## Th3Pd5-type Y3Si5
r2SCAN results
net magnetic moment μ: 0.0 μB per atom

## hexagonal Hf9Os4Si (P63/mmc, hexagonal)
r2SCAN results
formation energy: -0.5 eV/atom

## tetragonal UO3 (uranium(VI) oxide) (P4/mbm, tetragonal), NM calculation
r2SCAN results
volumetric mass density: 6.53 g/cm³
cohesive energy of the solid: 6.73 eV/atom
measured: UO3 (γ): density 8.02 g/cm³

## orthorhombic SmPtGe (Pnma, orthorhombic)
PBE results
remark: 4f moments left out
net magnetic moment μ: 0.0 μB per atom

## TiSiO4 (P3121)
r2SCAN+U results
V/N: 15 Å³ per atom

## tetragonal EuLu3Al4 (I4/mmm, tetragonal)
r2SCAN results
net magnetic moment μ: 0.0 μB per atom

## cubic ScRu3B (Pm-3m, cubic)
PBE results
V/N: 14 Å³ per atom

## monoclinic Pb6Te5I2 (C2/m, monoclinic)
r2SCAN+rVV10 results
computed VBM–CBM gap: 1.2 eV